Computed values

At the PET-OMat-S (machine-learned potential) level, Ba6AlPbSb [P-6] shows a lowest optical phonon at the zone centre (negative if imaginary) of 41.47 cm⁻¹.
At the DFT-LDA level, tetragonal Ag-Au compound Ag5Au2 [I4/mmm, No. 139] (-2% (100) biaxial strain) (remark: doubtful: the k-mesh, or the interpolation on it, may be too coarse) shows a density of states within about 0.2 eV of the Fermi level of 0.249 states/eV per atom.
According to HSE, orthorhombic Mg-Sn compound Mg4Sn3 [Immm, No. 71] (at p = 0.5 GPa) has a calculated band gap of 0.00 eV.
According to HSE, cubic zinc gallium selenide [Fd-3m, No. 227] (-1.5% uniaxial strain parallel to [110]) has a calculated band gap of 1.34 eV. When unstrained ZnGa2Se4 (phase not stated) is measured, the band gap is 2.2 eV (298 K, approximate).